Calculated properties

With r2SCAN+rVV10, we obtain for C6H16F2N4O2 (#1) a bulk modulus B of 23 GPa.

Calculations on C7H7Br2N (#14) with r2SCAN+rVV10 yield an average volume of carbon atoms by Bader partitioning of 9.5 Å3, an average volume of hydrogen atoms by Bader partitioning of 6.3 Å3, an average volume of nitrogen atoms by Bader partitioning of 16.0 Å3 and an average volume of bromine atoms by Bader partitioning of 35.1 Å3.

Calculations on GaNaSeS (#9) with r2SCAN+rVV10 yield a V_zz at the Na nucleus of 0.83 ×10²¹ V/m², a Na quadrupolar asymmetry parameter η_Q of 0.73, a Na NQCC (absolute value) of 2.10 MHz, a Na NQR frequency ν_NQR (highest line) of 1.14 MHz, a V_zz at the Ga nucleus of 4.14 ×10²¹ V/m² and a Ga quadrupolar asymmetry parameter η_Q of 0.22.

With r2SCAN+rVV10, we obtain for Ac2NdRb3S6 (#12) an average volume of rubidium atoms by Bader partitioning of 28.8 Å3, an average volume of neodymium atoms by Bader partitioning of 19.7 Å3, an average volume of actinium atoms by Bader partitioning of 25.1 Å3 and an average volume of sulfur atoms by Bader partitioning of 36.6 Å3.

Calculations on Dy2ZnS2O14Te2 (#2) with r²SCAN yield an electron occupation of the 5p subshell per tellurium atom of 1.9, a tellurium 5p band centre (filled states only, valence band top at zero) of -3.87 eV, an electron occupation of the 3p subshell per sulfur atom of 1.2, a sulfur 3p band centre (filled states only, valence band top at zero) of -6.61 eV, an electron occupation of the 2p subshell per oxygen atom of 4.9 and an oxygen 2p band centre (filled states only, valence band top at zero) of -2.87 eV.

Calculations on zinc germanium nitride (ZnGeN2) (#14) with r²SCAN yield a Ge NQCC (absolute value) of 27.3 MHz and a Ge NQR frequency ν_NQR (highest line) of 4.50 MHz.

Calculations on InZn2Pt2PdZr3 (#38) with r²SCAN yield an avg. Bader charge (Zr) of 1.72 e, an avg. Bader charge (Pd) of -1.15 e, an avg. Bader charge (Pt) of -1.96 e, an avg. Bader charge (Zn) of -0.05 e and an avg. Bader charge (In) of 0.01 e.

Calculations on LaY3Cu2 (P4/mmm) with r²SCAN yield an electron occupation of the 5d subshell per lanthanum atom of 2.5, an E_F-referenced center of mass of the occupied La 5d partial DOS of -0.89 eV, an electron occupation of the 4f subshell per lanthanum atom of 0.1, an E_F-referenced center of mass of the occupied La 4f partial DOS of -0.49 eV, an electron occupation of the 4d subshell per yttrium atom of 2.1 and an E_F-referenced center of mass of the occupied Y 4d partial DOS of -1.65 eV.

Calculations on MgSr2SbO6 (#225) with HSE06 yield a calculated band gap in one spin channel of 5.68 eV.

With r2SCAN+rVV10, we obtain for AuAg2PSe4 (#82) an ab-plane effective electron mass of 0.057 m₀ and a m_e*[001] of 0.092 m₀.

With r²SCAN, we obtain for Cu7Mg (#225) an elastic modulus c11 of 162 GPa, an elastic modulus c12 of 121 GPa and an elastic modulus c44 of 80.8 GPa.

With r²SCAN, we obtain for Sn3Pd4YLa2 (#115) a 450 nm reflectance of 38 %, a 550 nm reflectance of 45 %, a 633 nm reflectance of 50 % and a 650 nm reflectance of 52 %.

Calculations on Ta9O25As (#82) with r²SCAN yield an energy spacing of the two uppermost valence bands of 0.02 eV.

Calculations on SnGaPd4Ba2 (#164) with r²SCAN yield an E_f of -0.71 eV/atom.

With r²SCAN, we obtain for BiPd2Ti (#123) a volume-normalized absorption cross section of a small nanosphere in water (400–700 nm) of 13 μm²/μm³ and a volume-normalized absorption cross section of a small nanosphere in water (700–1350 nm) of 4.3 μm²/μm³.

With r²SCAN, we obtain for Ru2Sr2O7 (#227) a μ_0M of 0.014 T and a spin polarization P at the Fermi energy of -61 %.

With r2SCAN+rVV10, we obtain for PtLa3Te2 (#139) a N(E_F) of 0.97 per eV per atom.

Calculations on Bi4SnSr2 (#115) with r2SCAN+rVV10 yield an unscreened plasma energy of the conduction electrons of 4.41 eV, a lowest principal unscreened plasma frequency of 0.90 eV, a lowest plasmon energy of 12.80 eV, a solar-weighted absorptance of an optically thick sample of 46 %, a luminous transmittance T_lum for a 10 nm thin film of 37 % and a hyperbolic bandwidth of 0.45 eV.

With r2SCAN+rVV10, we obtain for NpMgBr6 (#12) an electron occupation of the 6d subshell per neptunium atom of 2.2, an electron occupation of the 5f subshell per neptunium atom of 3.9, a neptunium 5f band centre (filled states only, valence band top at zero) of -0.64 eV, an electron occupation of the 4p subshell per bromine atom of 5.4 and a bromine 4p band centre (filled states only, valence band top at zero) of -1.71 eV.

Calculations on Ca4PS2Cl (#139) with r²SCAN yield an ab-plane effective electron mass of 0.38 m₀ and a m_e*[001] of 0.61 m₀.

Calculations on ThY2Cs3S6 (#12) with r2SCAN+rVV10 yield an E_f of -2.10 eV/atom.

Calculations on InZn2Sc3 (#123) with r²SCAN yield a shear modulus G of 46.8 GPa, a Young's modulus of 117 GPa, a Poisson's ratio (μ) of 0.25, a ρ_calc of 5.34 g cm⁻³, a K of 79.2 GPa and a universal elastic anisotropy (A_U) of 1.3.

Calculations on C12H6N4O2Zn (#7) with r2SCAN+rVV10 yield a conduction-band effective mass at 3° from the c axis of 2.8 m₀, an electron effective mass along the b axis of 7.6 m₀ and a m_e* at 3° from the (100) plane normal of 23 m₀.

Calculations on K5O2Cl (#140) with r²SCAN yield a m_h* (ab plane) of 7.3 m₀.

With r²SCAN, we obtain for MgP2 (#96) an average volume of magnesium atoms by Bader partitioning of 7.3 Å3 and an average volume of phosphorus atoms by Bader partitioning of 30.9 Å3.

Calculations on MnNaAsO4 (#62) with r2SCAN+U yield a total magnetic moment per atom of 0.00 μB per atom.

With r2SCAN+rVV10, we obtain for SnRaK2Po4 (#121) an electron occupation of the 6p subshell per polonium atom of 4.8 and a polonium 6p band centre (filled states only, valence band top at zero) of -1.46 eV.

With r2SCAN+rVV10 shifted to the HSE06 gap, we obtain for C10H21NO3 (#4) a direct absorption edge (α = 1 μm⁻¹) of 6.83 eV, a calculated absorption onset relative to the band gap of 0.19 eV, a direct absorption edge (α = 10 μm⁻¹) of 8.58 eV, a direct-transition absorption coefficient α(589 nm) of 0.00 per μm and a η_max of an ideal 0.5 μm thick solar cell (direct transitions only) of 0.0 %.

With r²SCAN, we obtain for recoil-free γ-ray resonance absorption by iridium-193 in IrCoCrMo (#47) a chemical isomer shift of Ir relative to iridium metal of 1.61 mm/s.

Calculations on SrBa2S3 (#71) with r2SCAN+rVV10 yield a distance to the convex hull of 17 meV per atom, an E_coh of 5.05 eV/atom and a ρ_calc of 4.11 g cm⁻³.

With r²SCAN, we obtain for CuIrScY (#216) an interband contribution to ε_2 at 0.5 eV of 50, an interband contribution to ε_2 at 0.75 eV of 57, an interband contribution to ε_2 at 1 eV of 19, an interband contribution to ε_2 at 1.25 eV of 12, an interband contribution to ε_2 at 1.5 eV of 11 and an interband contribution to ε_2 at 2 eV of 11.

With r2SCAN+rVV10, we obtain for Cs2RbRhCl6 (Fm-3m) a distance to the convex hull of 12 meV per atom, an E_coh of 3.42 eV/atom and a ρ_calc of 3.60 g cm⁻³.